Computed values

| formula | system | functional | remark | result |
|---|---|---|---|---|
| α-cristobalite SiO2(101) with 4.9 single silanols per nm² | etch step (*CH2)(*O)2SiF + CH3F(g) → (*O)2SiF2 + *CH2(CH3) (CH3F breaking the Si-C back bond; CH2 in place of one of the site's O neighbours), 1.63 nm² cell | HSE06-D3(BJ)//r²SCAN+rVV10 | r2SCAN+rVV10 missed its lab check on barriers | reaction barrier with respect to the adsorbed reactant 3.52 eV; TS energy relative to separated reactants 3.20 eV |
| Si(110), with one H on each top Si atom | reaction Si-H* + MoO2Cl2 → Si-MoO2Cl* + HCl (ligand exchange on a hydrogen-ended surface), A = 1.25 nm² per surface cell | HSE06-D3(BJ)//r²SCAN+rVV10 | not checked against measurements | activation energy with respect to the adsorbed reactant 1.68 eV; transition state energy with respect to the isolated reactants 1.19 eV; ΔE‡_rev (adsorbed products) 0.91 eV; energetic span of the reaction path, desorption included (largest rise from any state to a later one) 1.68 eV |